Q: What does r2SCAN+rVV10 give for CoMoSe4 (space group P3m1)?
A: The magnetic moment is 0.00 μB/atom.